Simulation summary

When half-Heusler NbCoGe is calculated with DFT-HSE06, the conduction-band effective mass is 1.21 mₑ.